Calculated properties

Q: What does RPBE + dilute-defect thermodynamics give for Ti on Al's site in Al3Ti (space group I4/mmm) (the 4d Al site, D022 structure) (remark: not checked against measurements)?
A: The E_f,eff (low T, stoichiometric composition) is 1.62 eV.

Q: What does HSE06 ΔSCF on r2SCAN+rVV10 geometries give for a C atom (in C2H8NSi; bonded to 3 H and N; one of 2 alike) of the adsorbed product of the step O-SiH(NMe2)2* → O-SiH2(NMe2)* + MeN=CH2 (earlier: SiH(NMe2)3 binds at O-H and loses NMe2 as HNMe2) on SiO2 (amorphous, 4.1 surface OH per nm²) (coverage 0.69 × 10¹⁴ cm⁻²) (remark: not checked against measurements; one small patch, and a learned potential made the glass; the surface is metastable, as it has a lower form; the product may have lower forms)?
A: The C 1s XPS chemical shift vs. gas-phase SiH[N(CH3)2]3 (C bonded to 3 H and N) is 0.30 eV.

Q: What does r2SCAN+rVV10 give for NbCl5 on H-precovered Ru(0001) at one monolayer, H in fcc hollows (non-dissociative adsorption, θ = 0.99 nm⁻²) (remark: not checked against measurements)?
A: The adsorption energy (negative if bound) is -0.62 eV.

Task: estimate the LAK with a full core hole on r2SCAN geometries result for an O atom (of a hydroxyl; neighbours In at 2.10 Å (which has 6 O), In at 2.20 Å (6 O), In at 2.27 Å (6 O); H at 1.037 Å; 1.04 Å from the defect) at interstitial H (charge +1; as a hydroxyl; nearest metals In at 2.5 Å, In at 2.6 Å, In at 2.8 Å, In at 2.9 Å and In at 2.9 Å) in amorphous In-Ga-Zn oxide (In:Ga:Zn = 10:1:1) (1 eV broadening, energy scale calibrated to ZnO's measured peak) (remark: not checked against measurements; a learned potential made the glass; the structure isn't a minimum in HSE06; includes a lasting rearrangement of the glass).
Answer: σ_peak (O K-edge absorption, 1st of 2 peaks) 0.59 Mb and cross section at the 2nd of 2 maxima in the O K-edge NEXAFS 1.46 Mb

Task: estimate the r2SCAN+rVV10 + harmonic transition-state theory on rescaled rev-vdW-DF2 geometries and vibrations result for F migration at Rh(111) (toward the bulk) (1.8 F atoms/nm², from its most stable site on the surface to that 2.15 to 4.3 Å deep) (remark: not checked against measurements; the slab may have a lower magnetic state; the saddle leads to a state with a displaced host atom).
Answer: log10 of the rate coefficient in 1/s at 200 °C -62.7, log10 of the rate coefficient in 1/s at 300 °C -49.7 and log10 of the rate coefficient in 1/s at 400 °C -40.6

Q: What does transition-state theory on ωB97M-V//r2SCAN+rVV10 give for the reaction OH* + BuPO3H2 → O2P(OH)Bu* + H2O (BuPO3H2 = butylphosphonic acid) on a-TiO2 with an OH site density of 4.1 sites/nm² (supercell area 1.46 nm², p_gas = 10 Pa) (remark: r2SCAN+rVV10 missed its lab check on sticking probabilities; an upper limit; no saddle was found; one patch of a glass that a learned potential made; other bonds change too; the path is probably at a poor site; with estimated vibrations)?
A: The log10 of the net turnover frequency in s⁻¹ at 150 °C, neglecting competing reactions is 4.3, the log10 of the net turnover frequency in s⁻¹ at 250 °C, neglecting competing reactions is 4.3, the log10 of the net turnover frequency in s⁻¹ at 350 °C, neglecting competing reactions is 4.3 and the log10 of the net turnover frequency in s⁻¹ at 450 °C, neglecting competing reactions is 4.2.

Task: estimate the rev-vdW-DF2 result for a 3-layer stack of GaSe in AbbA BaaB AbbA stacking (bottom-up stacking notation, uppercase anions) (remark: not checked against measurements).
Answer: Ev vs. top-surface vacuum level -5.529 eV and conduction band edge Ec relative to the vacuum level on the upper side -4.364 eV

Q: What does transition-state theory on optB88-vdW//r2SCAN+rVV10 give for the reaction [C6H5O]* + MoO2Cl2 → Cl* + [C6H5O]MoO2Cl* at a full inhibitor layer of phenol (bound by phenol → C6H5O* + ½ H2; 2.6 per nm²) on bare (110) face of molybdenum (supercell area 1.54 nm², p_gas = 10 Pa) (remark: not checked against measurements; from a constrained structure, not a true saddle; the top may be a constrained point on the way into the layer; with estimated vibrations)?
A: The log10 of the rate constant from the adsorbed state in s⁻¹ at 400 °C is 5.4.

Task: estimate the transition-state theory on ωB97M-V//r2SCAN+rVV10 result for bis(ethylcyclopentadienyl)ruthenium adsorbed on a full inhibitor layer of butylphosphonic acid (bound by BuPO3H2 + OH* → PC4H10O3* + H2O; 3.3 per nm²) on amorphous HfO2 with 6.7 OH per nm² (1.19 nm² cell, gas at 10 Pa) (remark: not checked against measurements; one patch of a glass that a learned potential made; with estimated vibrations).
Answer: log10(equilibrium coverage) of the molecularly adsorbed species at 250 °C, as a fraction of sites and with reactions neglected -6.2

Q: What does LAK give for L10 AgSbTe2 (crystal structure from r2SCAN) (remark: without dispersion, so weakly bound layers or chains may lie too far apart; the lattice has imaginary phonons at 295 K in one or more functionals)?
A: The G/A (ballistic) across (001) is 0.262 ×10¹⁵ S/m², the G/A (ballistic) across (100) is 0.416 ×10¹⁵ S/m², the G/A (ballistic) across (110) is 0.365 ×10¹⁵ S/m², the G/A (ballistic) across (101) is 0.405 ×10¹⁵ S/m² and the G/A (ballistic) across (111) is 0.383 ×10¹⁵ S/m².

Task: estimate the ωB97X-D3(BJ) result for the transition state of the gas-phase protolysis Rh(C2H4)2Cp + HCl → Rh(C2H4)2Cl + CpH (on the S = 0 spin surface).
Answer: length of the breaking Rh–C bond 2.22 Å, Rh-C Mayer bond order (breaking bond) 1.83, length of the breaking H–Cl bond 1.85 Å, H-Cl Mayer bond order (breaking bond) 0.33, interatomic distance R(Rh-Cl) of the incipient bond 3.35 Å and Mayer bond order (MBO) of the Rh–Cl bond being formed 0.19

Q: What does ωB97X-D3(BJ) give for gaseous Rh(acac)3⁺ (doublet, cation of: tris(acetylacetonato)rhodium)?
A: The shortest distance from the central rhodium atom to a ligand oxygen atom is 1.952 Å, the longest centre–ligand distance r_max(Rh–O) is 2.034 Å, the O-Rh-O bond angle (min.) is 85 deg and the largest O–Rh–O bond angle is 178 deg.

Task: estimate the r²SCAN result for AlN in the wurtzite structure ((0001) film, -2% epitaxial strain) (remark: not checked against measurements).
Answer: ε11^S (static, ⊥ c) 7.47 and static dielectric constant along c at fixed strain 8.84

Task: estimate the HSE result for a substitutional nitrogen impurity (N_O) in an amorphous oxide of In and Ga in the atomic ratio 3:1 (oxygen site, original nearest neighbors: Ga 1.85 Å, In 2.17 Å, In 2.31 Å, In 2.32 Å) (remark: a learned potential made the glass; not checked against measurements, and a related check on crystals missed; one site in one model).
Answer: reaction energy for filling the oxygen vacancy with ½N2 (charge state 0 → -1, Fermi level at the CBM, negative if favorable) 0.19 eV and reaction energy for filling the oxygen vacancy with ½N2 (charge state +2 → -1, Fermi level at the CBM, negative if favorable) 0.16 eV

Q: What does r²SCAN give for near-interfacial V_O defect containing 2 added F atoms, a-Al2O3 on a-InGaZnO4 (d_int = 0.4 Å (in a-Al2O3, from interface #2)) (remark: one site in one model; shallow levels aren't counted; includes a wider rearrangement of the stack)?
A: The q for E_VBM ≤ EF ≤ E_CBM in a-InGaZnO4 is 0.00 e.

Task: estimate the r²SCAN result for the intrinsic SF on (111) in Si (space group Fd-3m) (2% biaxial tensile strain in the plane) (remark: not checked against measurements).
Answer: planar fault energy 81.2 mJ/m²